Computed values

cesium manganate(VI) in Pnma, #62, element: Mn | PBEsol+U+V (U and V by linear response) | band gap by PBEsol+U+V 1.77 eV